At the r2SCAN level, TiTaGe2Sb2 [P4mm] shows a Ge 4p orbital occupancy per atom of 2.8, a DOS-weighted average of E − E_F over occupied Ge 4p states of -3.92 eV, a Sb 5s orbital occupancy per atom of 1.6, a DOS-weighted average of E − E_F over occupied Sb 5s states of -9.61 eV, a Sb 5p orbital occupancy per atom of 3.4 and a DOS-weighted average of E − E_F over occupied Sb 5p states of -3.39 eV.

At the r²SCAN+rVV10 level, As₂Sr₄Te [Fd3̄m] shows a Te 5p orbital occupancy per atom of 5.4 and an occupied Te 5p band centre relative to the VBM of -1.49 eV.

At the r2SCAN level, KScH2As2O8 [C2/c] shows an As 4s orbital occupancy per atom of 0.5, an occupied As 4s band centre relative to the VBM of -8.30 eV, an As 4p orbital occupancy per atom of 1.2, an occupied As 4p band centre relative to the VBM of -4.35 eV, an O 2p orbital occupancy per atom of 5.0 and an occupied O 2p band centre relative to the VBM of -2.08 eV.

At the r2SCAN level, BaCu₃Ga intermetallic [Imma] shows a Ba 5p orbital occupancy per atom of 6.0, a DOS-weighted average of E − E_F over occupied Ba 5p states of -13.78 eV, a Cu 3d orbital occupancy per atom of 9.8, a DOS-weighted average of E − E_F over occupied Cu 3d states of -3.02 eV, a Ga 4s orbital occupancy per atom of 1.5 and a DOS-weighted average of E − E_F over occupied Ga 4s states of -6.64 eV.

According to r²SCAN+rVV10, OsC₆N₄H₈Cl₄ [P1̄] has a H 1s orbital occupancy per atom of 0.6, an occupied H 1s band centre relative to the VBM of -7.48 eV, a Cl 3p orbital occupancy per atom of 5.4 and an occupied Cl 3p band centre relative to the VBM of -2.82 eV.

At the r²SCAN+rVV10 level, CsCu₂Mn₃Te₆ (cesium copper manganese telluride) [C2/m] shows a Cs 5p orbital occupancy per atom of 6.0, a DOS-weighted average of E − E_F over occupied Cs 5p states of -9.27 eV, a Cu 3d orbital occupancy per atom of 9.8, a DOS-weighted average of E − E_F over occupied Cu 3d states of -2.86 eV, a Mn 3d orbital occupancy per atom of 5.4 and a DOS-weighted average of E − E_F over occupied Mn 3d states of -3.61 eV.

According to r2SCAN, Mg₂InGa₆ intermetallic [Immm] has an In 5s orbital occupancy per atom of 1.3, a DOS-weighted average of E − E_F over occupied In 5s states of -4.15 eV, an In 5p orbital occupancy per atom of 1.4, a DOS-weighted average of E − E_F over occupied In 5p states of -4.20 eV, a Ga 4s orbital occupancy per atom of 1.1 and a DOS-weighted average of E − E_F over occupied Ga 4s states of -6.56 eV.

At the r2SCAN level, Y₂MgCu₂ intermetallic [Cmmm] shows an Y 4d orbital occupancy per atom of 2.3, a DOS-weighted average of E − E_F over occupied Y 4d states of -1.79 eV, a Cu 3d orbital occupancy per atom of 9.7 and a DOS-weighted average of E − E_F over occupied Cu 3d states of -3.40 eV.

At the r2SCAN level, La2Cu2P3 [C2/m] shows a La 5d orbital occupancy per atom of 2.1, a La 4f orbital occupancy per atom of 0.2, a DOS-weighted average of E − E_F over occupied La 4f states of -2.00 eV, a Cu 3d orbital occupancy per atom of 9.7, a DOS-weighted average of E − E_F over occupied Cu 3d states of -3.08 eV and a P 3p orbital occupancy per atom of 3.9.

According to r²SCAN+rVV10, AgB₂O₆P [C2/c] has an O 2p orbital occupancy per atom of 5.0 and an occupied O 2p band centre relative to the VBM of -4.53 eV.

According to r2SCAN, iron monoaluminide [Cm] has a Fe 3d orbital occupancy per atom of 6.8, a DOS-weighted average of E − E_F over occupied Fe 3d states of -2.64 eV, an Al 3p orbital occupancy per atom of 2.4 and a DOS-weighted average of E − E_F over occupied Al 3p states of -4.18 eV.

According to r2SCAN, VRh₄Ge₂ (vanadium rhodium germanide) [R3̄m] has a V 3d orbital occupancy per atom of 3.7, a DOS-weighted average of E − E_F over occupied V 3d states of -2.61 eV, a Rh 4d orbital occupancy per atom of 8.4, a DOS-weighted average of E − E_F over occupied Rh 4d states of -3.16 eV, a Ge 4s orbital occupancy per atom of 1.4 and a DOS-weighted average of E − E_F over occupied Ge 4s states of -9.90 eV.

According to r2SCAN, K₁₀Be₄O₉ (potassium beryllium oxide) [P1̄] has a K 3p orbital occupancy per atom of 5.9, an occupied K 3p band centre relative to the VBM of -13.08 eV, an O 2p orbital occupancy per atom of 5.2 and an occupied O 2p band centre relative to the VBM of -1.37 eV.

At the r2SCAN level, IrPd3Ge2 [Ibam] shows a Ge 4p orbital occupancy per atom of 2.7 and a DOS-weighted average of E − E_F over occupied Ge 4p states of -4.04 eV.

According to r2SCAN, Hf₃Ni₂PtZn₃ intermetallic [P6̄2m] has a Hf 5d orbital occupancy per atom of 3.3, a DOS-weighted average of E − E_F over occupied Hf 5d states of -2.46 eV, a Ni 3d orbital occupancy per atom of 8.8, a DOS-weighted average of E − E_F over occupied Ni 3d states of -2.32 eV, a Pt 5d orbital occupancy per atom of 9.1 and a DOS-weighted average of E − E_F over occupied Pt 5d states of -3.84 eV.

According to r²SCAN+rVV10, NiMnSe₄ (nickel manganese selenide) [P2/m] has a Ni 3d orbital occupancy per atom of 8.6, a DOS-weighted average of E − E_F over occupied Ni 3d states of -2.90 eV, a Mn 3d orbital occupancy per atom of 5.3, a DOS-weighted average of E − E_F over occupied Mn 3d states of -3.57 eV, a Se 4p orbital occupancy per atom of 4.4 and a DOS-weighted average of E − E_F over occupied Se 4p states of -3.37 eV.

According to r2SCAN, LiZrNiAl intermetallic [F4̄3m] has a Zr 4d orbital occupancy per atom of 3.3, an occupied Zr 4d band centre relative to the VBM of -1.59 eV, a Ni 3d orbital occupancy per atom of 8.8, an occupied Ni 3d band centre relative to the VBM of -1.80 eV, an Al 3p orbital occupancy per atom of 2.8 and an occupied Al 3p band centre relative to the VBM of -1.86 eV.

According to r²SCAN+rVV10, GeSe₄Sr₃ [Pmn2₁] has a Ge 4s orbital occupancy per atom of 1.9, an occupied Ge 4s band centre relative to the VBM of -6.30 eV, a Ge 4p orbital occupancy per atom of 2.0, a Se 4p orbital occupancy per atom of 5.2 and an occupied Se 4p band centre relative to the VBM of -1.74 eV.

At the r2SCAN level, LiAcUO5 [C2/c] shows a U 5f orbital occupancy per atom of 2.5, an occupied U 5f band centre relative to the VBM of -1.88 eV, an O 2p orbital occupancy per atom of 4.6 and an occupied O 2p band centre relative to the VBM of -2.08 eV.

At the r²SCAN+rVV10 level, copper(I) bromide-IV shows a Cu 3d orbital occupancy per atom of 9.9, an occupied Cu 3d band centre relative to the VBM of -1.42 eV, a Br 4p orbital occupancy per atom of 5.5 and an occupied Br 4p band centre relative to the VBM of -4.17 eV.

At the r2SCAN level, La₂Ni₄RhSi₃ (lanthanum nickel rhodium silicide) [P4̄m2] shows a La 5d orbital occupancy per atom of 2.3, a DOS-weighted average of E − E_F over occupied La 5d states of -2.87 eV, a La 4f orbital occupancy per atom of 0.2, a DOS-weighted average of E − E_F over occupied La 4f states of -1.98 eV, a Ni 3d orbital occupancy per atom of 8.8 and a DOS-weighted average of E − E_F over occupied Ni 3d states of -2.14 eV.

At the r2SCAN level, ZrTa₂Mn₃ intermetallic [P4/mmm] shows a Zr 4d orbital occupancy per atom of 3.2, a DOS-weighted average of E − E_F over occupied Zr 4d states of -2.01 eV, a Ta 5d orbital occupancy per atom of 4.0, a DOS-weighted average of E − E_F over occupied Ta 5d states of -2.50 eV, a Mn 3d orbital occupancy per atom of 6.0 and a DOS-weighted average of E − E_F over occupied Mn 3d states of -1.47 eV.

According to r2SCAN, LaMg4In15 [P4/mmm] has an In 5p orbital occupancy per atom of 2.1 and a DOS-weighted average of E − E_F over occupied In 5p states of -3.29 eV.

According to r²SCAN+rVV10, C₇H₁₂Li₂O₁₁S [P1̄] has a H 1s orbital occupancy per atom of 0.4, an occupied H 1s band centre relative to the VBM of -7.56 eV, a C 2p orbital occupancy per atom of 2.5, an occupied C 2p band centre relative to the VBM of -5.40 eV, an O 2p orbital occupancy per atom of 4.9 and an occupied O 2p band centre relative to the VBM of -4.60 eV.